Cs₃Ga₂F₉ (P6₃/mmc)
functional: DFT-r2SCAN
distance to the next valence band: 0.00 eV

C₁₄H₆AgN₇O₃ (Cm)
functional: r²SCAN+rVV10
distance to the next valence band: 0.37 eV

K₅AlGe₈ (R3̄m)
functional: DFT-r2SCAN
distance to the next valence band: 0.15 eV

rossite CaV₂O₆·4H₂O
functional: DFT-r2SCAN
distance to the next valence band: 0.17 eV

KMgRhF6 (Imma)
functional: DFT-r2SCAN
distance to the next valence band: 0.08 eV

K₂LiInAs₂ (Cmce)
functional: r²SCAN+rVV10
distance to the next valence band: 0.03 eV

MgSn(SO4)3 (R3c)
functional: DFT-r2SCAN
distance to the next valence band: 0.01 eV

C₁₁H₁₅N₃O₆S (P2₁)
functional: r²SCAN+rVV10
distance to the next valence band: 0.00 eV

C₁₄H₁₀Cl₂Fe₂O₄Si (C2/c)
functional: r²SCAN+rVV10
distance to the next valence band: 0.00 eV

barium hydride iodide (BaHI) (P4/nmm)
functional: r²SCAN+rVV10
distance to the next valence band: 0.93 eV

LiPbAcS3 (P21/m)
functional: r²SCAN+rVV10
distance to the next valence band: 0.18 eV

tetragonal tungsten bronze K₂YNb₅O₁₅
functional: DFT-r2SCAN
distance to the next valence band: 0.00 eV

MgAl2B28 (Cm)
functional: DFT-r2SCAN
distance to the next valence band: 0.33 eV

CsScGe₂Br₈ (P3̄)
functional: r²SCAN+rVV10
distance to the next valence band: 0.10 eV

PbSnTe2 (P4/mmm)
functional: r²SCAN+rVV10
distance to the next valence band: 0.68 eV

Ba₄Ti₃O₁₀ (Fmm2)
functional: DFT-r2SCAN
distance to the next valence band: 0.00 eV

AuIn₂S₃Cl (R3̄m)
functional: DFT-r2SCAN
distance to the next valence band: 0.00 eV

Rb₂AgMgCl₅ (Cmc2₁)
functional: r²SCAN+rVV10
distance to the next valence band: 0.00 eV

C₁₂H₁₆N₆O₂₀Zn (P1̄)
functional: r²SCAN+rVV10
distance to the next valence band: 0.35 eV

PrP₃O₉·3H₂O (P6̄)
functional: DFT-r2SCAN
distance to the next valence band: 0.08 eV

Cs₂ZnSnCl₆ (Fm3̄m)
functional: r²SCAN+rVV10
distance to the next valence band: 1.65 eV

Cs₂Te₃ (Cmc2₁)
functional: r²SCAN+rVV10
distance to the next valence band: 0.03 eV

Sr₃ZnPdO₆ (R3̄c)
functional: DFT-r2SCAN
distance to the next valence band: 0.07 eV

Na₂Pb₃Cl₈ (C2/m)
functional: r²SCAN+rVV10
distance to the next valence band: 0.06 eV

Mg₂SnGeP₄ (I4̄)
functional: DFT-r2SCAN
distance to the next valence band: 0.05 eV

BaSr2Ge3O9 (P-1)
functional: DFT-r2SCAN
distance to the next valence band: 0.17 eV

KCdBO₃ (P6₃/mmc)
functional: DFT-r2SCAN
distance to the next valence band: 0.00 eV

RbAuPSe2S (C2/m)
functional: r²SCAN+rVV10
distance to the next valence band: 0.17 eV

C12H12CdO6 (C2/c)
functional: r²SCAN+rVV10
distance to the next valence band: 0.00 eV

C₉H₆Br₂Cl₂N₄O₂ (P1̄)
functional: r²SCAN+rVV10
distance to the next valence band: 0.01 eV

C₁₆H₁₈Cl₂O₂Sn (P1̄)
functional: r²SCAN+rVV10
distance to the next valence band: 0.05 eV

Cs4Ge3Br10 (I4/mmm)
functional: r²SCAN+rVV10
distance to the next valence band: 0.45 eV